DFT results

Task: estimate the Boltzmann equation in the hybrid HSE06 result for Ag2BeSiS4 in I-42m (temperature: 300).
Answer: mean phonon thermal conductivity at room temperature from Boltzmann transport with the HSE06 hybrid functional 2.57 W/m-K, mode-averaged phonon linewidth normalized by frequency at room temperature with the HSE06 hybrid functional 5.1 % and coherence (tunnelling) conductivity normalised to total κL at room temperature (HSE06 + BTE) 9.70 %

Task: estimate the Boltzmann equation in the hybrid HSE06 result for CdMgP₄Sn₂ in I4̄ (temperature: 300).
Answer: mean phonon thermal conductivity at room temperature from Boltzmann transport with the HSE06 hybrid functional 16.56 W/m-K, lattice thermal conductivity along the least conductive direction at room temperature (BTE, HSE06) 16.29 W/m-K, κL,max/κL,min at room temperature (HSE06, BTE) 1.05 and mean relative phonon linewidth at room temperature (BTE, HSE06) 0.57 %